Simulation summary

Crystal; Symmetry; System; Method; Remark; Result
magnesium zinc oxide MgZn2O3; P3m1, #156; -; PBEsol; doubtful; static relative permittivity 8.5
Mg2Zn2Cd2SSe5; P3m1; -; HSE06; -; theoretical Eg 2.01 eV
magnesium zinc oxide MgZnO2; Cm, #8; (010) face, 6.5 Å slab; PBEsol; -; "avg. NN distance rNN 1.908 Å; z_max − z_min of the slab's atomic positions 5.011 Å; minimum interatomic distance 1.856 Å"
palladium nickel silicide PdNiSi2; Pmn2_1, #31; (100) face, 6.8 Å slab; PBEsol; -; theoretical Eg 0.00 eV
SSe3Sn2; Pm, #6; -; HSE06@PBE; -; theoretical Eg 1.18 eV
Cl4N4SnTiZr2; Fmm2, #42; Hf-for-Zr substitution (Hf_Zr), substitution level 1/6; vdW-DF-C09; -; "theoretical largest energy gap near the Fermi level 1.248 eV; theoretical ε(lowest unoccupied) − ε(highest occupied) 1.248 eV"
magnesium cadmium zinc sulfide MgCd2ZnS4; Pm, #6; -1.2% in-plane biaxial strain, (001)-oriented (hexagonal parent {10-10}); PBEsol; -; "theoretical largest energy gap near the Fermi level 1.657 eV; theoretical ε(lowest unoccupied) − ε(highest occupied) 1.657 eV"
Cl3HRb4(110) surface; P4/mmm, #123; 16.2 Å slab; PBE0@PBE; -; electron affinity 0.51 eV
HfS2Se2Sn; P2/m, #10; -; PBE+D3(BJ); -; "cell parameter a 5.923 Å; lattice constant b 3.705 Å; unit cell dimension c 6.451 Å; volumetric mass density 6.093 g/cm3; avg. NN distance rNN 2.603 Å; average distance between Hf and its 6 nearest neighbours 2.635 Å"
yttrium indium oxide YIn3O6; Pc, #7; -; r2SCAN; -; volume 12.7 Å³/atom
hafnium titanium silicide HfTiSi2; P2_1/m, #11; -; PBE; -; density of states within about 0.2 eV of the Fermi energy 0.272 states/eV per atom
tungsten rhenium oxide WReO6; Cmmm, #65; neutral O vacancy defect (Vac_O) (site 2 of 6), 24-atom supercell; PBE; -; density of states within about 0.4 eV of the Fermi energy 0.322 states/eV per atom
gamma-zirconium monohydride(101) surface; P4_2/mmc, #131; 5.4 Å slab; PBEsol; -; density of states within about 0.2 eV of the Fermi energy 1.061 states/eV per atom
2H-LiNbS2(10-10) surface; -; 11.5 Å slab; PET-OMat-S (machine-learned potential); -; surface energy 1.28 J m-2
rhodium platinum oxide RhPtO4; Cmmm, #65; (010) face, 6.5 Å slab; PBE; -; surface energy 0.90 J m-2
SSeTe2Zn4; Pm, #6; -; GLLB-SC; -; theoretical Eg 1.94 eV